Computed values

Task: estimate the BLYP result for Sc4CSeS2 (space group Imma) (Imma ordered phase, 62% dissimilar pairs) (remark: doubtful: it includes the strain energy of another functional's geometry).
Answer: total-energy difference E − E(ordered Cmmm) 71.21 meV atom⁻¹

Task: estimate the HSE06+BSE result for HfO2 (hafnium dioxide) (space group P42/nmc) ([110] axis strained by +1.6%, remaining dimensions unchanged).
Answer: n at 589 nm including e–h interaction 2.299
As measured, unstrained HfO2 (phase not stated) has a refractive index of 1.95 (infrared).

Q: What does DFT-PBEsol give for SnGeSi4N8 (space group I-4)?
A: The V/N is 10.8 Å3/atom.

Task: estimate the HSE06+D3(BJ) result for C10H6Cl2AuI4N2 (space group P-1).
Answer: heat of formation 0.03 eV per atom

Q: What does DFT-HSE06 give for MgHg4S3Se2 (space group R3m)?
A: The V/N is 26.6 Å3/atom.

Task: estimate the DFT (LDA) result for Zr3O (space group R-3c) (+1.5% uniaxial strain along [11-20]).
Answer: density of states N(E) averaged over approximately EF ± 0.2 eV 0.452 states/eV per atom, strain energy per atom 1.722 meV atom⁻¹ and σ (uniaxial, tension positive) 2.106 GPa

Task: estimate the r2SCAN+D3(BJ) result for Ga3AlSe3S (space group P3m1) (at 3 GPa).
Answer: lattice constant a 3.651 Å, unit-cell parameter c 30.57 Å, ρ_calc 4.753 g/cm³, avg. NN distance rNN 2.393 Å, minimum distance from Ga to its nearest neighbors 2.339 Å and longest Ga bond length in the first coordination shell 2.459 Å

Task: estimate the HSE06+D3(BJ) result for C2N2O6S2 (space group C2/c).
Answer: calculated VBM–CBM gap 5.38 eV

Q: What does HISS give for C8H9NSe (space group P-1)?
A: The calculated smallest direct gap is 3.422 eV.

Task: estimate the r2SCAN+rVV10 result for La2Co2Ge (space group R-3m).
Answer: density of states N(E) averaged over approximately EF ± 0.2 eV 1.085 states/eV per atom

Q: What does DFT-r2SCAN give for SrO6Br2 (space group C2/c) (remark: doubtful: two programs disagree under PBEsol)?
A: The electron effective mass is 1.32 m₀.

Task: estimate the DFT-PBEsol result for YbBr2 (space group Pnnm) (remark: 4f levels left out).
Answer: G_Hill 12.35 GPa, Hill Young's modulus EH 31.57 GPa, Poisson's ratio (Hill) 0.278, aggregate compressional wave velocity VP 2.588 km s⁻¹ and S-wave velocity of the polycrystalline material 1.434 km s⁻¹